Calculated properties

DFT (r2SCAN) gives Al3PAs2 (P3m1) (-2% (10-10) biaxial strain) an electron band mass of 0.32 m₀.
DFT (r2SCAN) predicts that the zirconium boride ZrB2 (P6/mmm) (lattice parameters set to TiB2 values) (remark: doubtful) has a Drude plasma frequency for light polarized along c of 4.651 eV.